DFT results

| Crystal | Case | Method | Remark | Work function after adsorption [eV] |
|---|---|---|---|---|
| clean Ru(0001) | adsorbed product of the step WF6 → WF5* + F*, coverage 0.99 per nm² | r2SCAN on r2SCAN+rVV10 geometries | the product may have lower forms | 5.58 |